Simulation summary

r2SCAN+rVV10 predicts that one Na atom on free-standing monolayer 1H-WS2 with O in place of one S of the upper face (where it lands from above) (remark: the spin state depends on the k-mesh) has a Hirshfeld magnetic moment of Na of 0.00 μB and a total magnetisation of 1 μB.

r2SCAN+rVV10 predicts that one Na atom on free-standing monolayer 1H-MoS2 with O in place of one S of the upper face (where it lands from below) (remark: the spin state depends on the k-mesh) has a Hirshfeld magnetic moment of Na of 0.00 μB and a total magnetisation of 1 μB.